Simulation summary

When a substrate-free HfO₂ film 5 cation layers thick, cut parallel to the (101) plane of the tetragonal P42/nmc crystal (indexed with a = 3.6 Å, b = 3.6 Å, c = 5.2 Å, O adatoms in a peroxo configuration, 4 per 45 Å² cell on each face) is calculated with one-shot HSE06 on r2SCAN+rVV10 orbitals and geometries (remark: not checked against measurements; the film left that phase as it relaxed, and what it became depends on the search), the surface excess energy per unit area relative to the parent crystal and gaseous O₂ at 0 K, averaged over both sides is 2.045 J/m^2, the energy above the monoclinic bulk (space group P21/c), with O₂ referenced to the free molecule at 0 K is 726.2 meV per cation and the adsorption energy per O atom as peroxide, relative to the bare film and O₂ (negative if favorable) is 0.588 eV. We ran LDA on r2SCAN+rVV10 geometries on an unsupported (011) nanosheet comprising 8 cationic layers of orthorhombic Pca21-ZrO₂ (P along c, 2 F⁻ adsorbed on the P+ surface and 2 F substituting for O on the P− surface per 38 Å²) (remark: not checked against measurements; includes the effect of the field from its faces' net charge; it may have no barrier to the lower form; only metastable) and found that its slab excess energy over the bulk crystal and isolated HF and H₂O at 0 K, divided by the combined area of both faces is 0.659 J/m^2 and its relative energy (references: monoclinic P21/c bulk, free HF and free H₂O, 0 K) is 234.5 meV per cation. We ran one-shot HSE06 on r2SCAN+rVV10 orbitals and geometries on an unsupported (011) nanosheet comprising 8 cationic layers of orthorhombic Pca21-Hf₀.₅Zr₀.₅O₂ (polar axis: c, ordering: alternate Hf/Zr planes, surface substitution: O → NH, count on each face: 3 per 37 Å² cell) (remark: not checked against measurements; includes the effect of the field from its faces' net charge; it may have no barrier to the lower form; only metastable) and found that its slab excess energy over the bulk crystal and isolated NH₃ and H₂O at 0 K, divided by the combined area of both faces is 2.860 J/m^2 and its relative energy (references: monoclinic P21/c bulk, free NH₃ and free H₂O, 0 K) is 902.4 meV per cation.